First-principles data

Compound, Space group, Theory, Result
FePt6Ag, #123, SCAN, magnetic moment per atom 0.57 μB per atom
Nb4WMo3, #123, PET-MAD-S 1.6 (machine-learned potential), average volume per atom 16.9 Å3/atom
NbNO2F6, #12, DD-RSH-CAM, calculated band gap 10.17 eV
Sn2ZrS4Te2, P-3m1, r2SCAN+rVV10, a 3.794 angstrom; unit-cell edge length c 18.79 angstrom; density 5.048 g/cm^3; average distance from each atom to its closest neighbor 2.671 angstrom; shortest bond length from S to its first coordination sphere 2.597 angstrom; longest S bond length in the first coordination shell 2.616 angstrom